Computed values

crystal & space group & case & method & remark & result \\
\hline
pristine Pt(111) & - & C atom (in C11H10Co2O5; bonded to O and Co; C-O 1.14 Å, C-Co 1.72 Å) of the adsorbed product of the step CCTBA → CO* + C11H10Co2O5* (CCTBA dissociates at its Co-C bond), at a coverage of 0.94/nm² & r2SCAN on r2SCAN+rVV10 geometries & the program warned about the relaxation's electronic state; the product may have lower forms & Bader charge of C (ground state) 1.07 e; Bader charge of C (with the core hole, counting its charge) 0.41 e; adsorbate's gain of Bader electrons with the core hole (which overstates the charge transfer) 0.98 \\
MoO2(C5H7O2)2 on the Mo(321) surface precovered with 7.8 H per nm² & - & 1.67 nm² cell, acac: acetylacetonate & optB88-vdW//rev-vdW-DF2 & the same calculation in rev-vdW-DF2 missed its lab check on clean surfaces; an adsorbed state may be short-lived & change in adsorption energy from the clean surface (positive if weaker) 0.90 eV \\
titanium disilicide & Cmcm & Sn_Ti & optB86b-vdW on r2SCAN geometries & not checked against measurements & solution energy (against bulk Sn and bulk Ti) 5.96 eV \\
cadmium(II) telluride & F-43m & Na interstitial at the Cd-core 30° Shockley partial dislocation, Burgers vector 1/6⟨112⟩, line along ⟨110⟩, glide plane (111), core structure: glide set, unreconstructed, one defect per 18.5 Å of line & HSE06 on r2SCAN geometries & not checked against measurements; includes the potential of a charged line, which depends on the cell & transition level above the bulk valence band (+1/-1, at the core) 1.17 eV \\
a-SiO2 surface at a free OH coverage of 1.4 per nm² & - & one impact of a neutral 25 eV Ne atom, 0 K slab, normal-incidence trajectory whose line lies 0.34 Å from O 0.6 Å under the top and 1.46 Å from Si 1.2 Å under the top & r2SCAN molecular dynamics & not checked against measurements; one trajectory, not a mean; a learned potential made the glass & exit angle of the reflected Ne (from the normal) 52 degrees; scattering angle of the reflected Ne (from its incident direction) 128 degrees \\
clean Ge(100)-p(2×2) with buckled dimers & - & Sn atom (in C6H18N3Sn; bonded to 3 N) of reacted Sn(NMe2)4 (split into C6H18N3Sn (on Ge) and C2H6N (on Ge)), at a coverage of 0.78/nm² & r2SCAN ΔSCF on r2SCAN+rVV10 geometries & not checked against measurements; other products may be lower & core-level Sn 3d5/2 binding-energy shift (relative to Sn bonded to 4 N in gaseous Sn(NMe2)4) -0.56 eV; initial-state part of the Sn 3d5/2 shift (relative to Sn bonded to 4 N in gaseous Sn(NMe2)4) 0.95 eV; final-state (screening) part of the Sn 3d5/2 shift (relative to Sn bonded to 4 N in gaseous Sn(NMe2)4) -1.51 eV \\
Nb on W's site beside P on S's site in free-standing monolayer 2H-WS2 & - & - & HSE06 & depends on the cell's size; such values missed their lab check & transition level above valence band (+1/0) -0.21 eV; transition level below conduction band (+1/0) 2.58 eV; transition level relative to the vacuum level (+1/0) -6.33 eV \\
Ba-substituted polar orthorhombic Hf0.5Zr0.5O2 with Ba on 3.12% of cation sites and 1.56% of the O sites vacant to compensate it & - & in-plane lattice fixed to the polar phase's (111) plane at +3% biaxial strain, most stable orientation of this phase, one Zr16Hf15BaO63 special quasirandom structure & r2SCAN+rVV10 & not checked against measurements & shortest edge of the pseudocubic cell 5.110 Å; middle edge of the pseudocubic cell 5.138 Å; longest edge of the pseudocubic cell 5.342 Å \\